Calculated properties

DFT-r2SCAN predicts that LaTaAs (P4/nmm, tetragonal) (in the LaZrAs lattice) has an electronic DOS in a window of about ±0.2 eV centered on the Fermi energy of 1.038 states/eV per atom, a polarization-averaged intraband plasma energy of 3.495 eV, an intraband plasma energy for polarisation parallel to the basal plane of 3.734 eV, a bare c-axis plasma frequency ωp,c of 2.960 eV, a ρ × λ (directional average) of 13.82 10⁻¹⁶ Ω m² and a resistivity–mean free path product in the basal plane of 11.76 10⁻¹⁶ Ω m².

r²SCAN+rVV10 gives LaMg2Ag4 (I4/mmm, tetragonal) (in the SrMg2Ag4 lattice) (remark: doubtful) an electronic DOS in a window of about ±0.2 eV centered on the Fermi energy of 0.537 states/eV per atom.

HISS+SOC predicts that Sr2RhAl (R3m) has an electronic DOS in a window of about ±0.2 eV centered on the Fermi energy of 0.490 states/eV per atom and an average electron speed at the Fermi level of 5.220 10⁵ m/s.

DFT-r2SCAN predicts that Ti2NiAu (P4mm, tetragonal) (biaxially strained by +2.4% in the (100) plane) has an electronic DOS in a window of about ±0.2 eV centered on the Fermi energy of 0.715 states/eV per atom, an average electron speed at the Fermi level of 3.031 10⁵ m/s, a total energy per atom referenced to zero strain of 9.703 meV atom⁻¹ and a mean in-plane normal stress in the tension-positive convention of 4.203 GPa.

r²SCAN+rVV10 predicts that TiNb2Mn3 (P4/mmm, tetragonal) (uniaxial [100] strain of +1%) has an electronic DOS in a window of about ±0.2 eV centered on the Fermi energy of 0.522 states/eV per atom, a spin polarization P close to the Fermi level of -47.83 % and a maximum site-projected spin moment of 0.566 μ_B.

DFT-r2SCAN predicts that ScZrIn (P63/mmc) has an electronic DOS in a window of about ±0.2 eV centered on the Fermi energy of 1.343 states/eV per atom, a polarization-averaged intraband plasma energy of 3.504 eV, an intraband plasma energy for polarisation parallel to the basal plane of 2.620 eV, a bare c-axis plasma frequency ωp,c of 4.807 eV, a ρ × λ (directional average) of 11.67 10⁻¹⁶ Ω m² and a resistivity–mean free path product in the basal plane of 17.70 10⁻¹⁶ Ω m².

r²SCAN+SOC gives AgInSn2 (P4/mmm, tetragonal) an electronic DOS in a window of about ±0.2 eV centered on the Fermi energy of 0.398 states/eV per atom and an average electron speed at the Fermi level of 9.556 10⁵ m/s.

rev-vdW-DF2 predicts that ordered HfS1.5Te0.5 (Pm, monoclinic) has an electronic DOS in a window of about ±0.2 eV centered on the Fermi energy of 0.073 states/eV per atom.

DFT-PBEsol gives Zr4PdAg (Cmmm) (on the lattice of Zr4PdCu) an electronic DOS in a window of about ±0.2 eV centered on the Fermi energy of 0.571 states/eV per atom, a polarization-averaged intraband plasma energy of 3.930 eV and a ρ × λ (directional average) of 17.48 10⁻¹⁶ Ω m².

DFT-HSE06 gives SrMgZnGa2 (I-4m2, tetragonal) (pressurized to 3 GPa) an electronic DOS in a window of about ±0.2 eV centered on the Fermi energy of 0.371 states/eV per atom.

rVV10 gives Ti2TaS5Se (P3m1, trigonal) (pressurized to 1.5 GPa) an electronic DOS in a window of about ±0.2 eV centered on the Fermi energy of 0.357 states/eV per atom.

DFT-HSE06 gives MoPtGe (P2_1/m, monoclinic) an electronic DOS in a window of about ±0.2 eV centered on the Fermi energy of 0.380 states/eV per atom.